HSE06 hybrid DFT gives ordered In₀.₂Ga₀.₂Al₀.₆P in Imm2, orthorhombic (under biaxial strain of +1% in the (001) plane) a computed smallest direct gap of 2.268 eV.